## TiN/HfO2 (2.1 nm)/SiO2 (0.5 nm) stack with 1 Al and 2 Zr in the cap plane, 3 vacancies in the oxygen plane, 4 vacancies in the contact plane and 1 C in the second plane
PBEsol rigid separation results
ideal work of separation: 9.42 J/m²